DFT results

the reaction MoH* + H* → Mo* + H2* on Mo(321); r2SCAN+rVV10//rev-vdW-DF2 (remark: the same calculation in rev-vdW-DF2 missed its lab check; probably too high; no saddle, and the path may rise further); barrier along the proposed path, relative to the separately adsorbed reactants: 1.23 eV
RhCl(CO)2* + H* → Rh(CO)2* + HCl* step on the (111) surface of Rh; RPBE//rev-vdW-DF2 (remark: no saddle, and the path may rise further); barrier along the proposed path, relative to the separately adsorbed reactants: 1.36 eV